Computed values

formula & space group & theory & mean Ru spin magnetic moment including the spin polarization it induces [μB] \\
\hline
cubic RuCaSr2O6 & Fm-3m & r²SCAN & 1.98 \\